formation of gas-phase MoSF4 from crystalline MoSF4, chain structure, space group Pca21, 24 formula units per primitive cell by r²SCAN+rVV10//rev-vdW-DF2 (remark: the same calculation in rev-vdW-DF2 missed its lab check on differences between like compounds; the volume may be wrong, to judge by measurements) -> static sublimation energy (no vibrations) 80.4 kJ/mol, sublimation enthalpy at 298 K (estimated as the static energy minus 2RT) 75.4 kJ/mol
solid Fe(C13H9)(C5H5) (C13H9 has SMILES c1ccc2c(c1)cc1cccc[c-]12), molecular crystal, space group Cmc21, 2 formula units per primitive cell by rev-vdW-DF2 (remark: this method missed its lab check on differences between like compounds; this functional's sublimation energies depend on the pseudopotentials) -> static sublimation energy (no vibrations) 110.6 kJ/mol, sublimation enthalpy at 298 K 104.9 kJ/mol, energy to separate the crystal into unrelaxed molecules 112.0 kJ/mol, energy change of a free molecule on relaxing from its shape in the crystal -1.4 kJ/mol
solid Fe(C12H28N2)Cl2 (C12H28N2 has SMILES CN(CCN(C)C(C)(C)C)C(C)(C)C), molecular crystal, sp. gr. C2/c, Z(primitive) = 2 by PBE0-D4//rev-vdW-DF2 (remark: the same calculation in rev-vdW-DF2 missed its lab check on differences between like compounds) -> static sublimation energy (no vibrations) 133.1 kJ/mol, sublimation enthalpy at 298 K (estimated as the static energy minus 2RT) 128.1 kJ/mol, D4 dispersion part of the static sublimation energy 102.1 kJ/mol
solid Dy(C10H10F7O2)3(phen) (C10H10F7O2 has SMILES CC(C)(C)C(=O)C=C([O-])C(F)(F)C(F)(F)C(F)(F)F), molecular crystal, sp. gr. P21/c, Z(primitive) = 4 by rev-vdW-DF2 (remark: this method missed its lab check on differences between like compounds; this functional's sublimation energies depend on the pseudopotentials) -> static sublimation energy (no vibrations) 197.1 kJ/mol, sublimation enthalpy at 298 K (estimated as the static energy minus 2RT) 192.2 kJ/mol, energy to separate the crystal into unrelaxed molecules 220.9 kJ/mol, energy change of a free molecule on relaxing from its shape in the crystal -23.7 kJ/mol